{"formula": "Cd2SeTe", "sg": "R3m", "case": "+2.4% biaxial strain in the (0001) plane, other dimensions held", "xc": "PET-OMat-S+D3(BJ) (machine-learned potential)", "energy relative to the unstrained cell [meV/atom]": 10.76, "mean in-plane stress, positive in tension [GPa]": 2.173}
{"formula": "cubic IrCu", "sg": "Pm-3m, cubic", "xc": "r2SCAN", "energy of formation [eV/atom]": 0.3}
{"formula": "trigonal AuAlS2", "sg": "P-3m1, trigonal", "xc": "r2SCAN", "mean electron mass [m_e]": 0.33}
{"formula": "monoclinic HfSnTe3S", "sg": "Pm, monoclinic", "case": "under +3% shear between [010] and [100]", "xc": "PBE+D3(BJ)", "remark": "doubtful", "density of states within about 0.2 eV of the Fermi level [states/eV per atom]": 0.267}